r²SCAN run on NbHf2VC4 (P-1, triclinic), Cl substituting for C (Cl_C) (next to 3 Hf, 1 Nb and 2 V), site fraction 1/16 finished: substitution energy = 0.16 eV
PBEsol run on ZnK3F6 (I4/m, tetragonal), Sr substituting for K (Sr_K) (8-fold site), site fraction 1/9 finished: substitution energy = -5.43 eV
vdW-DF2 run on c-TiS2, Ir substituting for Ti (Ir_Ti), site fraction 1/16 (remark: doubtful: it includes the strain energy of another functional's geometry) finished: substitution energy = 3.62 eV
vdW-DF2 run on CuIr2La2 (C2/m, monoclinic), Hf substituting for La (Hf_La), site fraction 1/12 (remark: doubtful: it includes the strain energy of another functional's geometry) finished: substitution energy = 0.64 eV
HSE06 run on W3Nb (P42/mmc, tetragonal), Ti substituting for Nb (Ti_Nb), site fraction 1/8 finished: substitution energy = 0.01 eV
r2SCAN-L run on Ir3Ta2Mg2 (R-3m, rhombohedral), Ru substituting for Ir (Ru_Ir) (11-fold site), site fraction 1/12 (remark: doubtful: it includes the strain energy of another functional's geometry) finished: substitution energy = 0.81 eV
SevenNet-l3i5 (machine-learned potential) run on Ga4PAsSb2 (I-4, tetragonal), S substituting for P (S_P), site fraction 1/4 finished: substitution energy = 0.09 eV
PBEsol run on Nb3HfCN2 (C2, monoclinic), B substituting for C (B_C), site fraction 1/5 finished: substitution energy = 0.59 eV
r²SCAN run on Ga4NAs2Sb (I-42m, tetragonal), O substituting for N (O_N), site fraction 1/4 finished: substitution energy = -1.32 eV
rev-vdW-DF2 run on Ti2Ta2Ru3Cu (R3m), Pt substituting for Cu, 1 in 4 (remark: doubtful: it includes the strain energy of another functional's geometry) finished: substitution energy = -1.04 eV
r²SCAN run on Ga3Cu2Sc3 (Cmcm, orthorhombic), Lu substituting for Sc (Lu_Sc) (next to 4 Cu, 7 Ga and 4 Sc), site fraction 1/18 finished: substitution energy = 0.02 eV
r2SCAN-L run on Y5BSe4 (I4/m), In substituting for Y (next to 2 B and 4 Se), 1 in 15 (remark: doubtful: it includes the strain energy of another functional's geometry) finished: substitution energy = 3.54 eV
PBEsol run on FeCsF4 (Pbcm, orthorhombic), Rb substituting for Cs (Rb_Cs), site fraction 1/4 (remark: not the ground state) finished: substitution energy = 0.09 eV
mBEEF run on CaCoSi (P4/nmm), Au substituting for Co, 1 in 8 (remark: doubtful: it includes the strain energy of another functional's geometry) finished: substitution energy = 0.35 eV
r²SCAN run on La4Ni3Bi8 (P-4m2), Sn substituting for Bi (site 2 of 4), 1 in 16 finished: substitution energy = 0.41 eV
SevenNet-0 (machine-learned potential) run on W2Ta2S7Te (P1, triclinic), Sc substituting for Ta (Sc_Ta) (4-fold site), site fraction 1/4 (remark: doubtful: it includes the strain energy of another functional's geometry) finished: substitution energy = -0.66 eV
MACE-MPA-0 (machine-learned potential) run on Pt6LaGe3Si (P-6m2, hexagonal), Al substituting for Pt (Al_Pt) (11-fold site), site fraction 1/18 finished: substitution energy = 0.45 eV
OFR2 run on ZrNiCuSi2 (I-4m2), Y substituting for Zr, 1 in 5 (remark: doubtful: it includes the strain energy of another functional's geometry) finished: substitution energy = -0.17 eV
r²SCAN run on InAgSe2 (R-3m, rhombohedral), Pt substituting for Ag (Pt_Ag), site fraction 1/7 finished: substitution energy = 1.01 eV
PBEsol run on Au2Ti (I4/mmm, tetragonal), Zr substituting for Au (Zr_Au), site fraction 1/18 finished: substitution energy = 1.17 eV
SCAN+rVV10 run on TiZr2GeO8 (I-4, tetragonal), Ga substituting for Ge (Ga_Ge), site fraction 1/4 (remark: doubtful: it includes the strain energy of another functional's geometry) finished: substitution energy = 1.90 eV
HSE06 run on NiCrZnO4 (Imma, orthorhombic), S substituting for O (S_O) (next to 1 Cr, 2 Ni and 1 Zn), site fraction 1/16 finished: substitution energy = 2.31 eV
SevenNet-l3i5 (machine-learned potential) run on Mn2LaBSi2 (P4/mmm, tetragonal), N substituting for B (N_B), site fraction 1/4 finished: substitution energy = -0.52 eV
WC run on Al3Cu2 (P-3m1, trigonal), As substituting for Cu (As_Cu), site fraction 1/12 (remark: doubtful: it includes the strain energy of another functional's geometry) finished: substitution energy = 1.28 eV
SevenNet-0+D3(BJ) (machine-learned potential) run on 15R-SiC (R3m, rhombohedral), Zn substituting for Si (Zn_Si) (site 3 of 5), site fraction 1/35 finished: substitution energy = 3.49 eV
BEEF-vdW run on PdHf2Ge2 (P4/mbm, tetragonal), In substituting for Ge (In_Ge), site fraction 1/12 (remark: doubtful: it includes the strain energy of another functional's geometry) finished: substitution energy = 1.61 eV
MACE-MPA-0 (machine-learned potential) run on NbHf2TiO8 (Pmm2, orthorhombic), Zr substituting for Hf (Zr_Hf) (site 2 of 2), site fraction 1/4 finished: substitution energy = 0.70 eV
PBEsol run on RuUSi (Pnma, orthorhombic), Y substituting for U (Y_U), site fraction 1/8 (remark: doubtful: the cells may be in different spin or electronic states, so their differences needn't come from the stated change) finished: substitution energy = -0.72 eV
SevenNet-l3i5 (machine-learned potential) run on MgBaH4 (Cmcm, orthorhombic), Ga substituting for Mg (Ga_Mg), site fraction 1/8 finished: substitution energy = 1.05 eV
r²SCAN run on Sn2ZrSe6, P substituting for Se (P_Se) in a sheet, site fraction 1/24 finished: substitution energy = 2.13 eV
r²SCAN run on BaH2SiP4O14 (P-1, triclinic), Ge substituting for P (Ge_P) (site 2 of 2), site fraction 1/8 finished: substitution energy = 5.20 eV
PET-OMat-S+D3(BJ) (machine-learned potential) run on SnZnAsSb (I212121, orthorhombic), In substituting for Sn (In_Sn), site fraction 1/8 finished: substitution energy = 0.07 eV